When Cl6CsCuI (space group P1) is calculated with r²SCAN+rVV10, the hole mass 12° off the ab-plane normal is 2.5 m_0, the hole mass m_h at 13° off the b-axis is 9.4 m_0 and the m_h* (7° from a*) is 14 m_0.